Computed values

Calculations on NdP3O9 (neodymium metaphosphate) [C2221, orthorhombic] with r2SCAN yield an ε(0) of 6.8.
With r2SCAN, we obtain for MgZnS2 [Cm] a maximum squared thickness-shear coupling factor of 3.9 %, a highest transverse thin-film piezoelectric coefficient e31,f of 0.40 C m⁻² and a maximum energy harvesting figure of merit of 2.2 GPa.
With r²SCAN+rVV10 and r²SCAN, we obtain for TlCuThSe3 [Cmcm, orthorhombic] an electron Fröhlich parameter αe of 2.65, an electron-polaron binding energy Eb of 45 meV, a polaron mass for electrons of 2.2 m_0 and an average LO phonon energy of 16 meV.
With r²SCAN+rVV10, we obtain for Ca2CuO2Br2 [I4/mmm] a per-axis rms displacement of Ca atoms from equilibrium at 298 K of 0.096 angstrom, a per-axis rms displacement of Cu atoms from equilibrium at 298 K of 0.079 angstrom, a per-axis rms displacement of O atoms from equilibrium at 298 K of 0.097 angstrom and a per-axis rms displacement of Br atoms from equilibrium at 298 K of 0.108 angstrom.
Calculations on Na3BaSr2Sb3 [Amm2, orthorhombic] with r²SCAN+rVV10 yield a Sr a-axis RMS displacement at 298 K of 0.114 angstrom, an rms displacement of Sr along the b axis at 298 K of 0.117 angstrom, an rms thermal displacement of Sr atoms parallel to c at 298 K of 0.111 angstrom, a Sb a-axis RMS displacement at 298 K of 0.099 angstrom, an rms displacement of Sb along the b axis at 298 K of 0.106 angstrom and an rms thermal displacement of Sb atoms parallel to c at 298 K of 0.110 angstrom.
Calculations on Y3AuO6 [P-1, triclinic] with r2SCAN yield an E_f of -3.00 eV/atom.
With r2SCAN, we obtain for Cu2ZnSiSe3S [Cm, monoclinic] (at 300 K) a 3rd-order/2nd-order force ratio in percent for thermal displacements with classical statistics of 21, a Γ_4ph as a percentage of Γ_total for heat-carrying phonons of 11 and a percentage contribution of tunneling to thermal conductivity of 2.
Calculations on CuAu-ordered InAlAs2 with r²SCAN and r²SCAN+rVV10 (remark: signs depend on the cell's orientation) yield a Pockels coefficient r51 of 1.89 pm/V and a Pockels coefficient r13 of 1.49 pm/V.